* orthorhombic RuFe$_{5}$Pt$_{2}$ (space group Cmmm, orthorhombic): PBE unit-cell parameter a 7.425 angstrom, b lattice parameter 7.554 angstrom, c-axis length 3.761 angstrom, crystal density 12.13 g/cm^3, average nearest-neighbour interatomic distance 2.630 angstrom, smallest first-neighbour distance of platinum 2.633 angstrom